Calculated properties

compound; space group; case; method; result
SrBi2S6; P-31m; uniaxial [1-100] strain of +2%, laterally clamped; r2SCAN+SOC; calculated smallest valence-to-conduction band gap at the same k-point 0.269 eV
ZnVGe; P4/nmm; -; DFT-PBEsol; volume per atom 15 A^3/atom